Computed values

When NiAs-type rhodium monotelluride is calculated with r²SCAN, the imaginary part of the interband dielectric function at 0.5 eV is 52, the imaginary part of the interband dielectric function at 0.75 eV is 31, the imaginary part of the interband dielectric function at 1 eV is 32, the imaginary part of the interband dielectric function at 1.25 eV is 27, the imaginary part of the interband dielectric function at 1.5 eV is 17 and the imaginary part of the interband dielectric function at 2 eV is 14.
We ran r²SCAN on SrAu$_2$Al$_3$ (No. 12) and found that its average Bader volume of Sr is 20.1 Å3, its average Bader volume of Au is 36.9 Å3 and its average Bader volume of Al is 11.4 Å3.
When CsRbRhF$_6$ (No. 156) is calculated with r²SCAN shifted to the HSE06 gap, the calculated absorption edge offset above E$_g$ is 0.05 eV, the direct absorption edge (α = 10 μm⁻¹) is 4.99 eV, the α$_{dir}$(589 nm) is 0.00 per μm and the ideal solar cell efficiency η (thickness L = 0.5 μm, direct absorption) is 3.9 %.
We ran r²SCAN+rVV10 on SrPaUS$_6$ (No. 163) and found that its average QTAIM charge of Sr is 1.61 e, its average QTAIM charge of Pa is 2.37 e, its average QTAIM charge of U is 2.20 e and its average QTAIM charge of S is -1.03 e.